Task: estimate the r2SCAN with HSE06 band edges result for a H interstitial defect (H_{i}) in CaBi2O4 (C2/c).
Answer: (1+/1−) level relative to the valence band maximum 2.97 eV and (1+/1−) level's depth below the conduction band minimum 0.70 eV

Task: estimate the HSE06 result for the (010) surface of Ge(TeO3)2 (P21/c) (ending in O over O, TeO and Ge, from the bulk band edges).
Answer: electron affinity 3.64 eV